Simulation summary

An O atom (bonded to 1 In, 1 Ga and 2 Zn; to 1 In, 1 Ga and 1 Zn without the defect; 2.24 Å from the defect) at an O vacancy holding one H (charge +1; as H on metal; the missing O was bonded to 1 Ga and 2 Zn; nearest metals Ga at 1.7 Å, Zn at 1.8 Å, Zn at 2.4 Å, Zn at 3.3 Å and Zn at 3.4 Å) in amorphous InGaZnO4 of low density (5.53 g/cm³) was studied in r2SCAN meta-GGA (remark: such values missed their lab check; a learned potential made the glass), where its nuclear quadrupole coupling constant C_Q of ¹⁷O equals -2.34 MHz and its quadrupole asymmetry parameter η equals 0.54.
Within r2SCAN meta-GGA, SiO2 (P3121, no. 152) (low-quartz structure, uniaxial strain ⊥ (0001), laterally clamped) (remark: past the peak, where the crystal may have given way) is found to have a length of the most stretched Si–O bond at 43.5% tensile strain of 1.888 Å.
Within r2SCAN+rVV10, tetrakis(dimethylamido)hafnium adsorbed on a full inhibitor layer of acetic acid (bound by AcOH + OH* → C2H3O2* + H2O; 6.7 per nm²) on amorphous HfO2 with 6.7×10¹⁴ OH/cm² (supercell area of 1.19 nm²) (remark: not checked against measurements; one patch of a glass that a learned potential made) is found to have a molecular adsorption energy (negative if bound) of -1.04 eV.
C on Si's site next to S on Si's site in diamond cubic Si (Fd-3m) (charge +1, C3v symmetry, local vibrational mode: the only one, 2-fold degenerate) was studied in r2SCAN meta-GGA, where its fraction of the mode's kinetic energy localized on the defect's C atom equals 0.80, its squared amplitude of the normalized mass-weighted eigenvector on a Si atom 1.91 Å from the defect C, largest of 3 such values equals 0.07, its 2nd highest kinetic energy distribution (KED) fraction among the 3 silicon atoms 1.91 Å from the defect's carbon equals 0.06 and its squared amplitude of the normalised mass-weighted eigenvector on a Si atom 1.91 Å from the defect C, 3rd largest of 3 such values equals 0.06.
a 2-atom Pt cluster on Ru(0001), with a full layer of H in fcc hollows (lowest-energy isomer located, incl. any surface reaction) was studied in r2SCAN+rVV10 (remark: this method missed its lab check; it reacts with the surface, and a lower structure may well be missing), where its per-atom dissociation energy of the supported cluster into isolated adatoms equals 0.67 eV, its E/atom above the bulk metal equals 0.78 eV and its cluster binding energy per atom with respect to atoms in vacuum (> 0 if bound) equals 5.33 eV.
Within HSE06 (partly with r2SCAN force constants) + T-matrix and Boltzmann transport, interstitial Si in zinc-blende GaP (F-43m) (charge +2, no free-carrier scattering, 1e20 defects/cm³, 300 K, relaxation-time approximation) (remark: the same calculation in r2SCAN missed its lab check on dopants that give free carriers; the defect's scattering is probably a little low; from a small supercell, whose images affect the defect strongly) is found to have a phonon frequency at 50% cumulative lattice thermal conductivity of 1.7 THz and a MFP below which phonons contribute 50% of the lattice thermal conductivity of 790 nm.
the gas-phase dissociation Ge(OH)(OtBu) → Ge(OH) + OtBu was studied in B2GP-PLYP-D3(BJ)//ωB97X-D3(BJ) (remark: not checked against measurements), where its BDE at 0 K equals 4.13 eV.
CHCHO(a) → CHCO(a) + H(a) on the Cu(111) facet was studied in harmonic transition-state theory on optB88-vdW//rev-vdW-DF2 (remark: the same calculation in rev-vdW-DF2 missed its lab check on barriers), where its log₁₀ of the forward rate constant kf (s⁻¹) at 200 °C equals 4.2, its log₁₀ of the forward rate constant kf (s⁻¹) at 300 °C equals 5.9, its log₁₀ of the forward rate constant kf (s⁻¹) at 400 °C equals 7.1 and its base-10 logarithm of the per-site reverse rate constant in s⁻¹ at 300 °C and unit coverages equals 6.0.
Within LAK on r2SCAN geometries, an In atom (bonded to 6 O; 3.48 Å from the defect) at interstitial H (charge -1; as H on metal; nearest metals Zn at 1.8 Å, In at 1.9 Å, Zn at 3.0 Å, Zn at 3.1 Å and In at 3.2 Å) in In-Ga-Zn oxide (amorphous, 4:2:3 metal atomic ratio) (remark: such values missed their lab check, which had only other elements; a learned potential made the glass; usually not the lowest form at this charge) is found to have a QCC C_Q for In-115 of 170 MHz.
Br_{O} in zircon (ZrSiO4) was studied in r2SCAN meta-GGA, where its Q_Bader(Br), q = +1 equals -0.66 e and its Q_Bader(Br), q = -1 equals -0.55 e.
the reaction CH3C(O)OOH + GeH(GeH3)3 → CH3COOH + Ge(OH)(GeH3)3 in aqueous solution (pure water as a continuum only, non-dissociated solutes at 1 mol/L) was studied in ωB97M-V/C-PCM//B3LYP-D4 (remark: checked against only a few measurements), where its free energy of reaction ΔGr (T = 25 °C) equals -341.2 kJ mol⁻¹.
A Ga atom (bonded to 5 O at 1.91 to 2.11 Å) in amorphous In-Ga mixed oxide with a molar In-to-Ga ratio of 1:2 (non-defective cell, melt-quench realization 1) was studied in r2SCAN with semicore states (remark: such values missed their lab check; a learned potential made the glass), where its ⁷¹Ga QCC (C_Q) equals 15.0 MHz.